Crystal & System & Theory & Remark & Result \\
\hline
clean Si0.5Ge0.5(001)-2×1 & band of the Si-H stretch of SiH bonded to two Ge and Si (one mode per cell) at the reacting site after the step SiH2Cl2(g) → SiHCl2* + H* (at the two atoms of one dimer (bare Si and bare Si)), 2.5 nm² cell & PBEsol & not checked against measurements; the product may have lower forms; rough, from few k-points & infrared intensity per cell, sum of the two in-plane polarizations 10 km/mol \\
low-density a-InGaZnO4 model with ρ = 4.75 g·cm⁻³ & O atom (bonded to 2 In and 2 Zn; 3.76 Å from the defect) at interstitial H (charge -1; as H on metal; nearest metals In at 1.9 Å, Zn at 1.9 Å, In at 2.3 Å, Ga at 3.1 Å and In at 3.3 Å) & r2SCAN & not checked against measurements; a learned potential made the glass; usually not the lowest form at this charge; includes a lasting rearrangement of the glass; without the cell's charged background, about 0.2 eV higher per unit of positive charge; with the core hole its sign may differ & initial-state contribution to the O 1s binding energy shift from the average over O atoms in the defect-free film 0.64 eV; initial-state O 1s core-level binding energy shift relative to the same atom in the defect-free structure 0.12 eV \\